compound; case; functional; remark; result
Al on the Mo site at the tetragonal MoSi₂(110)/Ti(0001) coincidence interface; replacing the most compressed Mo, coverage one solute atom per 0.71 nm², 4:9 matching of surface cells, rotation 0.1°, Ti strain 2.8% and 2.5%; r²SCAN; "not checked against measurements; an idealized interface, with no sites tried inside the Ti"; E_seg relative to a substitutional site in bulk MoSi₂ (negative if bound) -0.57 eV
S in place of Si at the coincidence heterointerface of tetragonal MoSi₂(110) and TiN(001); solute replacing Si, d = 1.4 Å from the interface plane, solute density 1/1.06 nm⁻², coincidence cell 6:12, twist 1.7°, ε(TiN) = 2.7%, -3.8%; r²SCAN; "not checked against measurements; an idealized interface, with no sites tried inside the TiN"; E_seg relative to a substitutional site in bulk MoSi₂ (negative if bound) -1.58 eV
Co on the Mo site at the (114)[11̄0] symmetric tilt grain boundary in C11b MoSi₂; Mo substitutional site, 0.5 Å off the boundary plane, 1 solute/0.81 nm²; r²SCAN; not checked against measurements; E_seg relative to a substitutional site in bulk MoSi₂ (negative if bound) -0.75 eV
Ti substituting for Si at the coincidence interface of tetragonal MoSi₂(110) with Ta-terminated WC-type TaN(0001); solute coverage 1 atom per 0.71 nm², 4:9 coincidence cell, 0.1° rotation, TaN strained 2.8% and 2.5%; PBEsol; "not checked against measurements; an idealized interface, with no sites tried inside the TaN"; segregation energy at the most stable site, relative to a substitutional site in bulk MoSi₂ (negative = favorable segregation) -1.07 eV
Sb substituting for Si at the coincidence interface of tetragonal MoSi2(110) with Si-terminated 3C-SiC(111); substituting on the most compressed Si site, one solute atom per 0.71 nm², matched at 4:9 surface cells, rotated by 0.1°, SiC strained by -2% and -2.3%; r²SCAN; "not checked against measurements; an idealized interface, with no sites tried inside the SiC"; E_seg relative to a substitutional site in bulk MoSi₂ (negative if bound) -0.07 eV